Calculated properties

crystal  symmetry  theory  result  experiment
NiTb7I12  R-3, no. 148  DFT (r2SCAN)  G-modulus 14 GPa; elastic modulus 33 GPa  -
2H-BaNiO3  P63/mmc  DFT (r2SCAN)  G-modulus 29 GPa; elastic modulus 80 GPa  -
Sn2CuZr  P4/nmm, no. 129  DFT (r2SCAN)  G-modulus 48 GPa; elastic modulus 123 GPa  -
LiMgGe  Pmmn  DFT (r2SCAN)  G-modulus 42 GPa; elastic modulus 99 GPa  -
PbCs2O2  P-1, no. 2  r²SCAN+rVV10  G-modulus 10 GPa; elastic modulus 26 GPa  -
Ba4Zn3Ga5  P-6m2  DFT (r2SCAN)  G-modulus 20 GPa  -
Zr2Se3  C2/m, no. 12  DFT (r2SCAN)  G-modulus 42 GPa; elastic modulus 105 GPa  -
LaWBO6  P21  DFT (r2SCAN)  G-modulus 40 GPa; elastic modulus 106 GPa  -
Ni9Mg2La  R-3m, no. 166  DFT (r2SCAN)  G-modulus 65 GPa; elastic modulus 169 GPa  -
AlInO2  R-3m, no. 166  DFT (r2SCAN)  G-modulus 101 GPa; elastic modulus 253 GPa  -
Sn3Ca7N2  Cmmm, no. 65  DFT (r2SCAN)  G-modulus 42 GPa; elastic modulus 98 GPa  -
Ti5SrO11  Pnma, no. 62  DFT (r2SCAN)  G-modulus 75 GPa; elastic modulus 198 GPa  -
Ba3CeS7  Imm2  r²SCAN+rVV10  G-modulus 23 GPa; elastic modulus 59 GPa  -
Ta5Nb5Mo2  C2/m  DFT (r2SCAN)  G-modulus 40 GPa; elastic modulus 112 GPa  -
SrLiAs  Pnma, no. 62  DFT (r2SCAN)  G-modulus 29 GPa; elastic modulus 71 GPa  -
CuRh2Pr2  C2/c, no. 15  DFT (r2SCAN)  G-modulus 26 GPa; elastic modulus 71 GPa  -
ZrY2N3  I4/mmm, no. 139  DFT (r2SCAN)  G-modulus 144 GPa; elastic modulus 345 GPa  -
Li2Si3O7  Pbcm  DFT (r2SCAN)  G-modulus 46 GPa; elastic modulus 115 GPa  -
RhV2C  P6_3/mmc, no. 194  DFT (r2SCAN)  G-modulus 112 GPa; elastic modulus 294 GPa  -
Sc5P3  P6_3/mcm, no. 193  r²SCAN+rVV10  G-modulus 75 GPa; elastic modulus 182 GPa  -
Pd5SnSe2  I4/mmm  DFT (r2SCAN)  G-modulus 27 GPa; elastic modulus 66 GPa  -
CuSrNa  P-3m1, no. 164  DFT (r2SCAN)  G-modulus 6 GPa; elastic modulus 16 GPa  -
Ruddlesden-Popper CoSr2O4  -  DFT (r2SCAN)  G-modulus 68 GPa; elastic modulus 174 GPa  -
PtHo  Pnma, no. 62  DFT (r2SCAN)  G-modulus 38 GPa; elastic modulus 102 GPa  -
Zn2BaSb2  Pnma, no. 62  DFT (r2SCAN)  G-modulus 24 GPa; elastic modulus 61 GPa  -
TiMgTb2O6  P2_1/c, no. 14  DFT (r2SCAN)  G-modulus 98 GPa; elastic modulus 249 GPa  -
orthorhombic FeSi2  -  DFT (r2SCAN)  G-modulus 147 GPa; elastic modulus 354 GPa  Young's modulus = 205 GPa
CdGa4As4S  R3m  DFT (r2SCAN)  G-modulus 40 GPa; elastic modulus 100 GPa  -
ZrAgCsTe3  Cmcm, no. 63  r²SCAN+rVV10  G-modulus 18 GPa; elastic modulus 45 GPa  -
NbTi5C3  C2/m, no. 12  DFT-PBEsol  G-modulus 67 GPa; elastic modulus 175 GPa  -
delta′-Ti2N  -  DFT (r2SCAN)  G-modulus 115 GPa; elastic modulus 289 GPa  -
Mn3SnP4O16  Pm, no. 6  r²SCAN+U  G-modulus 41 GPa; elastic modulus 94 GPa  -